GaInO3 (Cm) | PBE | average distance d<sub>avg</sub> from In to the 4 nearest atoms 2.109 angstrom
InGaPAs (Pm) | PBEsol | average distance d<sub>avg</sub> from In to the 4 nearest atoms 2.576 angstrom | average distance d<sub>avg</sub> from Ga to the 4 nearest atoms 2.419 angstrom
YGaInN<sub>3</sub> (Cm) | LDA | average distance d<sub>avg</sub> from In to the 4 nearest atoms 2.118 angstrom